C1 Hg1 K4 S1 in R3m (+1% biaxial strain in the (0001) plane) was studied in PBEsol, where its strain along the (0001) plane normal equals -0.387 %.